Simulation summary

Q: What does LDA give for Sc-substituted wurtzite GaN (33.3% cation-site substitution) ((0001) film at +2% biaxial strain, one quasi-random Ga32Sc16N48 cell, uniform polarization reversal through the layered hexagonal structure) (remark: not checked against measurements)?
A: The barrier height for polarization switching is 203.0 meV per formula unit and the reaction energy of polarization switching, E_final − E_initial, without dopant rearrangement is 0.8 meV per formula unit.

Task: estimate the LDA result for polar o-ZrO2 with 3.12% of the cations replaced by Ca and 1.56% of the O sites left vacant as compensation ((111) film at +3% biaxial strain, one quasi-random Zr31CaO63 cell, lowest unconstrained path found for polarization reversal in 32 formula units) (remark: not checked against measurements).
Answer: barrier height for polarization switching 12.7 meV per formula unit

Task: estimate the r2SCAN result for wurtzite-phase ZnO with an uncompensated oxygen vacancy concentration of 6.25% of O sites (stress-free, Zn48O45 cell, uniform polarization reversal through the layered hexagonal structure) (remark: not checked against measurements).
Answer: barrier height for polarization switching 132.9 meV per formula unit, reaction energy of polarization switching, E_final − E_initial, without dopant rearrangement 0.0 meV per formula unit and Ps along c (ΔP/2) 86.3 μC/cm2

Q: What does PBEsol give for germanium-doped ZrO2 in the polar Pca2_1 phase, Ge on 6.25% of cation sites ((001) film at -1% biaxial strain, one quasi-random Zr30Ge2O64 cell, uniform polarization reversal with the polar and spacer layers swapping roles) (remark: not checked against measurements)?
A: The barrier height for polarization switching is 19.7 meV per formula unit, the reaction energy of polarization switching, E_final − E_initial, without dopant rearrangement is 0.0 meV per formula unit and the Ps along c (ΔP/2) is 48.4 μC/cm2.

Task: estimate the r2SCAN result for Pca21-phase Hf0.5Zr0.5O2 doped with 3.12% Ga and 3.12% Sc (cation-site basis) and containing 1.56% compensating O vacancies (O-site basis) (stress-free, one quasi-random Hf15Zr15GaScO63 cell, uniform polarization reversal with oxygen crossing the cation planes, through Pbcm) (remark: not checked against measurements).
Answer: barrier height for polarization switching 147.6 meV per formula unit, reaction energy of polarization switching, E_final − E_initial, without dopant rearrangement 0.1 meV per formula unit and Ps along c (ΔP/2) 69.4 μC/cm2

Q: What does PBEsol give for polar orthorhombic (Pca21) HfO2 with Ti on 6.25% of the cation sites (stress-free, one quasi-random Hf30Ti2O64 cell, uniform polarization reversal through the tetragonal structure) (remark: not checked against measurements)?
A: The barrier height for polarization switching is 73.0 meV per formula unit, the reaction energy of polarization switching, E_final − E_initial, without dopant rearrangement is 1.9 meV per formula unit and the Ps along c (ΔP/2) is 54.6 μC/cm2.

Q: What does LDA give for polar orthorhombic (Pca21) ZrO2 with Ge on 12.5% of the cation sites, with the dopants clustered on neighbouring sites (stress-free, Zr28Ge4O64 cell, uniform polarization reversal with oxygen crossing the cation planes, through Pbcm) (remark: not checked against measurements)?
A: The barrier height for polarization switching is 157.1 meV per formula unit, the reaction energy of polarization switching, E_final − E_initial, without dopant rearrangement is -0.1 meV per formula unit and the Ps along c (ΔP/2) is 82.5 μC/cm2.

Q: What does r2SCAN+rVV10 give for polar o-Hf0.5Zr0.5O2 with 6.25% of the cations replaced by Co and 3.12% of the O sites left vacant as compensation (stress-free, one quasi-random Hf15Zr15Co2O62 cell, lowest unconstrained path found for polarization reversal in 32 formula units) (remark: not checked against measurements)?
A: The barrier height for polarization switching is 25.5 meV per formula unit.